DFT results

Q: What does PBEsol on HSE06 geometries give for a titanium–calcium defect pair (Ti_Al–Ca_Al) in wurtzite aluminum nitride (charge +1, spin 1/2, about C1 symmetry, nucleus: N with 4 Al at 1.85 to 1.90 Å, 2.79 Å from the atom with the most spin)?
A: The ¹⁴N isotropic hyperfine coupling constant is 1.67 MHz, the nitrogen-14 anisotropic hyperfine parameter (A∥ − a)/2 is 3.23 MHz, the ¹⁴N NQCC is 0.08 MHz and the ∫(ρ↑ − ρ↓) dV over the atom's Voronoi cell is 0.060 electrons.

Task: estimate the hybrid DFT (HSE06) result for Si on B's site next to a vacancy of B in BN (F-43m) (charge 0, spin 1, about Cs symmetry, nucleus: N with 3 B at 1.50 to 1.52 Å, 2.8 Å from the atom with the most spin, mean of 2 alike).
Answer: ¹⁴N isotropic hyperfine coupling constant 23.5 MHz, nitrogen-14 anisotropic hyperfine parameter (A∥ − a)/2 12.3 MHz, ¹⁴N NQCC 0.94 MHz, EFG asymmetry (Vxx − Vyy)/Vzz 0.34, ∫(ρ↑ − ρ↓) dV over the atom's Voronoi cell 0.459 electrons and integrated s spin density inside the atomic PAW sphere 0.022 electrons